{"compound": "melt-quenched amorphous Ta2O5-BaO-TiO2-WO3 (molar ratio 35.1:25.7:23:16.2)", "method": "r²SCAN+rVV10", "remark": "a learned potential made the glass", "material density [g/cm³]": 6.501, "elastic modulus (E) [GPa]": 70.6, "average cation CN": 6.02, "average bond length d_avg [Å]": 2.159, "energy of formation [eV atom⁻¹]": -3.04}
{"compound": "melt-quenched amorphous Ge37Te30As28Sb5", "method": "r²SCAN", "remark": "a learned potential made the glass", "zero-frequency dielectric constant": 28.0}
{"compound": "melt-quenched amorphous HfO2-doped TiO2 (23 mol% HfO2)", "method": "r²SCAN", "remark": "a learned potential made the glass", "zero-frequency dielectric constant": 28.0}
{"compound": "amorphous In43Sn31Mg26 oxide", "method": "r²SCAN with HSE06's shift", "remark": "a learned potential made the glass", "refractive index at 633 nm": 2.025}
{"compound": "melt-quenched amorphous SiO2-Al2O3-SrO (molar ratio 69.5:19.8:10.8)", "method": "r²SCAN", "remark": "a learned potential made the glass", "zero-frequency dielectric constant": 5.92}
{"compound": "melt-quenched amorphous Si0.53N0.3H0.17 (2.178 g/cm3)", "method": "r²SCAN with HSE06's shift", "remark": "a learned potential made the glass; this method failed a lab check: refractive index", "refractive index at 633 nm": 2.731}
{"compound": "melt-quenched amorphous Al2O3-SiO2-B2O3 (molar ratio 48.8:40:11.2)", "method": "r²SCAN with HSE06's shift", "remark": "a learned potential made the glass", "calculated optical band gap Eg from the Tauc plot [eV]": 6.17, "refractive index at 633 nm": 1.600}
{"compound": "melt-quenched amorphous Ta2O5-SiO2-Al2O3-ZrO2 (molar ratio 38:39.4:8:14.6)", "method": "r²SCAN+rVV10", "remark": "a learned potential made the glass", "material density [g/cm³]": 5.461, "elastic modulus (E) [GPa]": 82.0, "average cation CN": 4.99, "average bond length d_avg [Å]": 1.883, "energy of formation [eV atom⁻¹]": -3.07}
{"compound": "melt-quenched amorphous Ga0.36In0.33Sn0.31O1.655", "method": "r²SCAN", "remark": "a learned potential made the glass", "zero-frequency dielectric constant": 14.7}
{"compound": "melt-quenched amorphous Al2O3-doped HfO2 (3.1 mol% Al2O3)", "method": "r²SCAN+rVV10", "remark": "a learned potential made the glass", "material density [g/cm³]": 9.232, "elastic modulus (E) [GPa]": 159, "average cation CN": 6.38, "average bond length d_avg [Å]": 2.098, "energy of formation [eV atom⁻¹]": -3.70}
{"compound": "melt-quenched amorphous As30Te26Ge24S20", "method": "r²SCAN with HSE06's shift", "remark": "a learned potential made the glass; this method failed a lab check: Tauc gap, between like materials", "calculated optical band gap Eg from the Tauc plot [eV]": 0.797}
{"compound": "melt-quenched amorphous Ge48Te23Se16Sn13", "method": "r²SCAN with HSE06's shift", "remark": "a learned potential made the glass", "refractive index at 1550 nm": 4.748}
{"compound": "melt-quenched amorphous TiO2-HfO2-Nb2O5-Ga2O3 (molar ratio 67.8:21.1:8.3:2.8)", "method": "r²SCAN", "remark": "a learned potential made the glass", "zero-frequency dielectric constant": 29.8}
{"compound": "amorphous Si89Mg11 oxide", "method": "r²SCAN", "remark": "a learned potential made the glass", "zero-frequency dielectric constant": 4.39}
{"compound": "amorphous Nb63Ta29Ti8 oxide", "method": "r²SCAN with HSE06's shift", "remark": "a learned potential made the glass", "calculated optical band gap Eg from the Tauc plot [eV]": 4.22, "refractive index at 633 nm": 2.158}
{"compound": "melt-quenched amorphous SiO2-P2O5-GeO2 (molar ratio 78:9.9:12.1)", "method": "r²SCAN", "remark": "a learned potential made the glass", "zero-frequency dielectric constant": 4.22}
{"compound": "melt-quenched amorphous Se40Sb23Te22Ge15", "method": "r²SCAN", "remark": "a learned potential made the glass", "zero-frequency dielectric constant": 23.0}
{"compound": "melt-quenched amorphous HfO2-SrO-TiO2 (molar ratio 67:22:11)", "method": "r²SCAN+rVV10", "remark": "a learned potential made the glass", "material density [g/cm³]": 7.724, "elastic modulus (E) [GPa]": 121, "average cation CN": 6.38, "average bond length d_avg [Å]": 2.209, "energy of formation [eV atom⁻¹]": -3.63}
{"compound": "non-crystalline SiLaAlOxNy (Si:La:Al = 65:30:5, O:N = 81:19)", "method": "r²SCAN+rVV10", "remark": "a learned potential made the glass", "material density [g/cm³]": 3.973, "elastic modulus (E) [GPa]": 86.2, "average cation CN": 4.91, "average bond length d_avg [Å]": 2.044, "energy of formation [eV atom⁻¹]": -2.86}
{"compound": "melt-quenched amorphous Se35Ge33Te32", "method": "r²SCAN", "remark": "a learned potential made the glass", "zero-frequency dielectric constant": 13.6}
{"compound": "melt-quenched amorphous Te47Se30Sb23", "method": "r²SCAN+rVV10", "remark": "a learned potential made the glass", "material density [g/cm³]": 5.586, "elastic modulus (E) [GPa]": 19.6, "mean coordination number": 2.44, "average bond length d_avg [Å]": 2.755, "energy of formation [eV atom⁻¹]": -0.0251}
{"compound": "melt-quenched amorphous La2O3-HfO2-Ta2O5 (molar ratio 31.9:61.1:6.9)", "method": "r²SCAN+rVV10", "remark": "a learned potential made the glass", "material density [g/cm³]": 7.730, "elastic modulus (E) [GPa]": 104, "average cation CN": 6.60, "average bond length d_avg [Å]": 2.294, "energy of formation [eV atom⁻¹]": -3.70}
{"compound": "melt-quenched amorphous Hf0.69Si0.25Al0.06O1.38N0.39", "method": "r²SCAN", "remark": "a learned potential made the glass", "zero-frequency dielectric constant": 15.9}
{"compound": "amorphous As27Se42S31", "method": "r²SCAN with HSE06's shift", "remark": "a learned potential made the glass; this method failed a lab check: Tauc gap, between like materials", "calculated optical band gap Eg from the Tauc plot [eV]": 1.67}
{"compound": "melt-quenched amorphous Te45Ge21S21Sb13", "method": "r²SCAN with HSE06's shift", "remark": "a learned potential made the glass", "refractive index at 1550 nm": 3.608}
{"compound": "amorphous Zr72Si21Al7 oxide", "method": "r²SCAN", "remark": "a learned potential made the glass", "zero-frequency dielectric constant": 17.3}
{"compound": "melt-quenched amorphous SiO2-B2O3-Al2O3-TiO2 (molar ratio 40.5:15.7:15:28.8)", "method": "r²SCAN+rVV10", "remark": "a learned potential made the glass", "material density [g/cm³]": 2.537, "elastic modulus (E) [GPa]": 63.7, "average cation CN": 4.01, "average bond length d_avg [Å]": 1.674, "energy of formation [eV atom⁻¹]": -2.96}
{"compound": "amorphous As37Se46Te17", "method": "r²SCAN+rVV10", "remark": "a learned potential made the glass", "material density [g/cm³]": 4.714, "elastic modulus (E) [GPa]": 16.0, "mean coordination number": 2.38, "average bond length d_avg [Å]": 2.487, "energy of formation [eV atom⁻¹]": 0.00292}
{"compound": "amorphous Hf79Ba21 oxide", "method": "r²SCAN+rVV10", "remark": "a learned potential made the glass", "material density [g/cm³]": 8.337, "elastic modulus (E) [GPa]": 111, "average cation CN": 6.47, "average bond length d_avg [Å]": 2.275, "energy of formation [eV atom⁻¹]": -3.68}
{"compound": "melt-quenched amorphous Zr0.57Hf0.43O0.8N0.8", "method": "r²SCAN with HSE06's shift", "remark": "a learned potential made the glass", "calculated optical band gap Eg from the Tauc plot [eV]": 2.96, "refractive index at 633 nm": 2.574}
{"compound": "melt-quenched amorphous SiO2-Al2O3-La2O3 (molar ratio 78.8:17:4.2)", "method": "a learned potential", "mass density ρm [g/cm³]": 2.630, "number density of atoms [atoms/nm³]": 69.16, "average cation coordination": 4.239}
{"compound": "melt-quenched amorphous In2O3-Ga2O3-SiO2 (molar ratio 45.8:20.8:33.3)", "method": "r²SCAN", "remark": "a learned potential made the glass", "zero-frequency dielectric constant": 12.3}